First-principles data

Crystal; Symmetry; Method; Result
ZnAgSr2F8; P-1, No. 2; r2SCAN; volume per atom 14.9 Å³ per atom
AgAu14Ge; Amm2; r2SCAN; DOS at E_F with SOC 0.36 per eV per atom
PuLaNIBr2; C2/m, No. 12; r2SCAN+rVV10; separation of the two highest valence bands in the VBM spin channel 0.00 eV
K5LaO4; Immm; r2SCAN; average electron effective mass 0.54 m_e